DFT results

We ran HSE06 on a defect pair of C at the N position and Mg at the B position in hexagonal BN (at the measured lattice, charge +1, spin 1/2, about Cs symmetry, nucleus: N with 3 B at 1.44 to 1.45 Å, 2.45 Å from the atom with the most spin, mean of 2 alike, the lower in isotropic coupling's size of 2 such) and found that its principal component of A(¹⁴N) with the smallest absolute value is 4.06 MHz, its ¹⁴N A-tensor eigenvalue of intermediate magnitude is 4.12 MHz, its A(¹⁴N) principal value (largest in magnitude) is 9.66 MHz and its part of the ¹⁴N hyperfine constant a_iso due to core-electron spin polarization is -1.65 MHz.
When Li on Al's site in wurtzite AlN (P63mc) (charge +1, spin 3/2, about C3v symmetry, nucleus: N with 3 Al at 1.87 Å and 1 Li at 2.01 Å, 3.28 Å from the atom with the most spin) is calculated with HSE06, the principal component of A(¹⁴N) with the smallest absolute value is 1.88 MHz, the ¹⁴N A-tensor eigenvalue of intermediate magnitude is 1.88 MHz, the A(¹⁴N) principal value (largest in magnitude) is 11.6 MHz and the part of the ¹⁴N hyperfine constant a_iso due to core-electron spin polarization is -3.96 MHz.